At the HSEsol level, MnSeF (space group P3m1) (+1.5% shear strain between [11-20] and [1-100]) shows a highest spin magnetic moment among all atomic sites of 4.154 μB.
According to PBEsol+SOC, VSnPtSe6 (space group Cm) has a highest spin magnetic moment among all atomic sites of 1.365 μB and a largest absolute orbital contribution to an atom's magnetic moment of 0.044 μB.